Computed values

According to r2SCAN+rVV10, C$_{16}$H$_{16}$N$_4$O (P$\bar{1}$) has a formation energy of -0.04 eV/atom.
At the HSE06 level, ordered Cs$_{0.5}$Rb$_{0.5}$HgF$_4$ (I$\bar{4}$) shows a calculated band gap of 2.11 eV.
At the r2SCAN level, InRh$_2$Y$_4$Ge$_4$ (C2/m) shows a unscreened plasma energy of free electrons of 2.43 eV, a least unscreened plasma energy over polarisations of 1.99 eV, a lowest plasmon of 15.06 eV, a sunlight absorbed by an opaque piece of 49 %, a daylight through a 10 nm film of 24 % and a width of hyperbolic range of 0.00 eV.
At the r2SCAN level, Ni$_6$ScGe$_6$ (Immm) shows an interband ε2 (0.5 eV) of 69, an interband ε2 (0.75 eV) of 43, an interband ε2 (1 eV) of 31, an interband ε2 (1.25 eV) of 29, an interband ε2 (1.5 eV) of 20 and an interband ε2 (2 eV) of 19.